First-principles data

[r2SCAN+rVV10] Re-terminated ReB2 (0001)–Au (111) interface: work of separation W_sep = 3.26 J m⁻², Wad (capped at 2γ_metal) = 2.45 J m⁻², equilibrium contact angle = 0 degrees, interface spacing = 2.44 Å
[r2SCAN+rVV10] LaSF (001)/In6S7 (101) interface: work of separation W_sep = 0.50 J m⁻², shortest nearest-neighbour distance across the interface = 2.71 Å, interface dipole barrier = -0.33 eV
[r2SCAN+rVV10] SnO (001)/BiInO3 (110) interface: work of separation W_sep = 0.24 J m⁻², shortest nearest-neighbour distance across the interface = 3.36 Å, interface dipole barrier = -0.17 eV
[r2SCAN+rVV10] MoSe2 (0001)/AlInAs2 (112) [zincblende (110)] interface: work of separation W_sep = 0.26 J m⁻², shortest nearest-neighbour distance across the interface = 3.47 Å, interface dipole barrier = 0.02 eV
[r2SCAN+rVV10] ScAlN2 (100) [wurtzite (11-20)]/ZnSnSb2 (110) interface: work of separation W_sep = 1.03 J m⁻², shortest nearest-neighbour distance across the interface = 1.96 Å, interface dipole barrier = -2.27 eV
[r2SCAN+rVV10] NaCl (100)/CaF2 (111) interface: work of separation W_sep = 0.24 J m⁻², shortest nearest-neighbour distance across the interface = 2.46 Å, interface dipole barrier = 0.37 eV
[r2SCAN+rVV10] Ti5Si3 (10-10)/monoclinic BiVO4 (010) interface (remark: this method failed a lab check: work of separation): work of separation W_sep = 3.12 J m⁻²
[r2SCAN+rVV10] YSi (001)/hexagonal CdS (10-10) interface (remark: this method failed a lab check: work of separation): work of separation W_sep = 1.09 J m⁻²
[r2SCAN+rVV10] TeO2 (101)–Cr (110) interface (remark: the interface didn't stay intact; this method failed its lab check): work of separation W_sep = 3.05 J m⁻², Wad (capped at 2γ_metal) = 3.05 J m⁻², equilibrium contact angle = 92 degrees
[r2SCAN+rVV10] P4/mbm YB4(100) on P6/mmm YGa2(11-20): work of separation W_sep = 3.78 J m⁻², shortest nearest-neighbour distance across the interface = 2.05 Å, Φ(YB4) − Φ(YGa2) = -0.70 eV
[r2SCAN+rVV10] Nb2GaC (0001)/TaNi3 (001) interface: work of separation W_sep = 5.08 J m⁻², shortest nearest-neighbour distance across the interface = 2.37 Å, Φ(Nb2GaC) − Φ(TaNi3) = -0.18 eV
[r2SCAN+rVV10] HgCdO2 (11-1)/La2SiO5 (100) interface: work of separation W_sep = 0.77 J m⁻², shortest nearest-neighbour distance across the interface = 2.23 Å, interface dipole barrier = 0.66 eV